MnSbTi (P4/nmm) was studied in MACE-MPA-0 (machine-learned potential), where its volume per atom equals 17.4 Å³/atom.
Within DFT-r2SCAN, Ag3Co5 (Pmm2) is found to have a DOS near EF (about ±0.2 eV) of 0.687 states/eV per atom, a spin polarization near EF of -63.07 % and a largest single-site spin moment (m_max) of 1.994 μ_B.
Mg2Ge2P3As (Pm) (-3% uniaxial strain along [001], other dimensions held) was studied in SevenNet-0 (machine-learned potential), where its energy difference ΔE with respect to the unstrained lattice equals 4.971 meV/atom and its uniaxial normal stress (compression negative) equals -2.276 GPa.
ordered Mg1.5Zn0.5VO4 (R-3m) was studied in PBEsol+SOC, where its magnetic moment equals 0.14 μB per atom.
Within PET-OMat-S (machine-learned potential), FeSi2Ti2 (C2/m) (biaxially strained by -3% in the (001) plane, cell otherwise fixed) is found to have an energy difference ΔE with respect to the unstrained lattice of 32.30 meV/atom and an average of the two in-plane principal stresses (tension taken as positive) of -13.24 GPa.
Pb2SBr2 (R-3m) was studied in rev-vdW-DF2, where its volume per atom equals 31.5 Å³/atom.
Cl6Li2Te (P-31m) (P-31m site ordering, fraction of unlike pairs = 33%) was studied in r2SCAN+D3(BJ), where its formation energy per atom equals -0.98 eV per atom.
Co2CrGe Heusler alloy was studied in DFT-PBEsol, where its volume per atom equals 11.3 Å³/atom.
Mg3Si2Y2 (C2/m) was studied in DFT-r2SCAN, where its Mg-site bond distance averaged over the first neighbor shell equals 3.093 Å.
ordered Cd0.8Mg0.2Se0.1S0.1Te0.8 (P1) was studied in DFT-PBEsol, where its electron effective mass equals 0.09 m₀.
Within PET-OMAD-S+D3(BJ) (machine-learned potential), AlCl6Cs2Tl (Fm-3m) (at the lattice parameters of Cs2TlRhCl6) is found to have a Hill-averaged shear modulus GH of 10.94 GPa, a modulus of elasticity (Hill average) of 29.62 GPa, a C11 of 71.38 GPa, a C12 of 14.93 GPa, a C44 of 5.07 GPa and a Poisson's ratio from the Hill-averaged bulk and shear moduli of 0.354.
Within DFT-r2SCAN, palmierite-type K2Mo2O8Pb is found to have a density ρ of 4.639 g/cm^3, a mean nearest-neighbour (NN) spacing of 1.956 Å, a length of lattice vector a of 5.990 Å, a cell parameter along the c axis of 20.92 Å and an average nearest-neighbor distance at the 4-coordinate K site of 2.698 Å.